Calculated properties

- AlInO$_{3}$ [R3c]: PBEsol E$_{f}$ -2.36 eV atom⁻¹